* low-quartz SiO₂(0001) with 9.7 geminal silanols per nm², reaction O-H* + Si2Cl6 → O-Si(SiCl3)Cl2* + HCl (first ligand exchange; SiCl3 = trichlorosilyl), surface cell area 1.44 nm²: r2SCAN+rVV10 (remark: not checked against measurements) E_ads of the unreacted molecule (negative = bound) -0.55 eV, net reaction energy including product desorption, from separated reactants to separated products -0.21 eV, overall reaction energy at the best site found, separated reactants to separated products -0.37 eV, reaction energy excluding product desorption (separated reactants to adsorbed products) -0.56 eV, E_des of the gaseous product 0.35 eV